Simulation summary

Hf2Ni3Si4 (space group Cmce) | HSE06 hybrid DFT | calculated bandgap energy: 0.0 eV
Ca2Co3O8 (space group P2/c) | r²SCAN+U | volume: 11 Å³ per atom